Task: estimate the r²SCAN result for AuSb (Pnma) (remark: doubtful).
Answer: volume 23 Å³/atom

Q: What does PBEsol give for hexagonal Zr₂NiAsP (P6₃/mmc)?
A: The volume is 16 Å³/atom.

Task: estimate the PBEsol result for monoclinic Sr₄Ir₂Cd₃In intermetallic (Cm).
Answer: volume 28 Å³/atom

Task: estimate the OFR2 result for orthorhombic ordered Sr₃Sn₀.₅Ge₀.₅O (Imm2).
Answer: volume 26 Å³/atom

Task: estimate the MS0 result for orthorhombic Fr₃KBr₂Cl₂ (Cmmm).
Answer: volume 45 Å³/atom

Task: estimate the vdW-DF3-opt2 result for Li8O2BrCl3 (Amm2).
Answer: volume 14 Å³/atom

Q: What does EAM (force field) give for monoclinic FeCoPt₂ intermetallic (Cm)?
A: The volume is 13 Å³/atom.

Task: estimate the SevenNet-l3i5+D3(BJ) (machine-learned potential) result for trigonal Sr₂CN₂F₂ (P3̄m1).
Answer: volume 17 Å³/atom